Zr2Co2Ni (Immm)
functional: r2SCAN
V/N: 15.1 Å³ per atom